compound & case & theory & remark & trap depth E_c − E_t (+/−) [eV] & trap level E_t − E_v (+/−) [eV] \\
\hline
nitrogen-on-oxygen substitutional defect in InGaZnO4 (amorphous, 3 K/ps cooling) & at an O site originally bonded to Zn at 1.97 Å, In at 2.10 Å, In at 2.27 Å, In at 2.45 Å & HISS & a learned potential made the glass; not checked against measurements, and a related check on crystals missed; one site in one model & 1.31 & 2.19 \\